Simulation summary

According to HISS, an O vacancy near the SiO2/Al0.25Ga0.75N interface, polar faces of Al0.25Ga0.75N (5.9 Å into the amorphous SiO2 from interface 1, the metal face, (0001), of Al0.25Ga0.75N against SiO2, total charge 0, reaction: among the atoms of Si-Si + a free H atom, a step that forms Si-H) (remark: one path at one site in one model; the start was held apart, and is no minimum; not checked against measurements) has an energy of the initial state relative to the neutral site alone and a free H atom of 0.10 eV.